Calculations on Na4Ti11O24 in C2/m, monoclinic with r2SCAN meta-GGA yield a calculated band gap E_g of 3.38 eV.